Formula	Symmetry	System	Method	Remark	Result	experiment
hcp cadmium	P6_3/mmc	-	GGA-PBEsol	-	a-axis length 2.926 Å; unit-cell parameter c 5.628 Å; density 8.945 g/cc; avg. NN distance rNN 2.926 Å; minimum distance between any two atoms 2.926 Å	a = 2.979, c = 5.618 Å, density 8.65 g/cm³ (distorted hexagonal)
MoTaTe4	P-6m2	neutral V_Te center (next to 3 Mo), 24-atom host supercell	GGA-PBEsol	doubtful: the cells may differ in a second way, such as a distortion that only some of them made, so their differences needn't come from the stated change	mean density of states in a window of roughly ±0.4 eV centred on EF 0.570 states/eV per atom	-
Ge5SiAsP5	Cm	nanosheet, 1 layer thick	PBE+D3(BJ)	-	E_form 0.06 eV atom⁻¹	-
rock-salt strontium telluride	Fm-3m	-	GGA-PBE	-	maximum zone-centre phonon frequency ω_max of the modelled cell 118.7 1/cm	-